With PBEsol, we obtain for the (110) surface of BaCaZnIn [F-43m] (5.5 Å film) an average DOS within approximately ±0.2 eV of the Fermi level of 0.926 states/eV per atom.
With PBEsol, we obtain for monoclinic Sc3IrGa3 intermetallic [C2/m] an average DOS within approximately ±0.4 eV of the Fermi level of 0.707 states/eV per atom.